First-principles data

Crystal & Space group & Method & Remark & Result & experiment \\
\hline
Fe2CoSn & No. 216 & r2SCAN & - & R at λ = 450 nm 50 %; R at λ = 550 nm 59 %; R at λ = 633 nm 61 %; R at λ = 650 nm 60 % & - \\
CsLi2BS3 & No. 62 & HSE06 & - & calculated lowest direct bandgap 4.23 eV; calculated band gap including spin-orbit coupling 4.15 eV & - \\
MnS2 & Pnnm & r2SCAN & - & wavelength at the reflectance minimum 700 nm; reflectivity at the dip 37 % & - \\
CaMg(AsO4)F & No. 15 & r2SCAN & elastically unstable & calculated density 3.80 g cm⁻³ & density = 3.7 g/cm³ (tilasite) \\
ScHf3N2 & P-3m1 & r2SCAN & - & electric field gradient V_zz at Sc -0.21 ×10²¹ V/m²; EFG asymmetry parameter η at the Sc site 0.00; absolute value of the nuclear quadrupole coupling constant of scandium 1.10 MHz; highest ν_NQR(Sc) 0.236 MHz; electric field gradient V_zz at Hf -2.40 ×10²¹ V/m²; EFG asymmetry parameter η at the Hf site 0.81 & - \\
TlBr2 & I41/a & r²SCAN+rVV10 & - & Tl–Br nearest-neighbor distance 2.61 angstrom & - \\
Ba13Ca3 & No. 38 & r2SCAN & - & calculated band gap E_g 0.00 eV & - \\
Sc3S2 & R-3c & r2SCAN & - & calculated band gap E_g 0.00 eV & - \\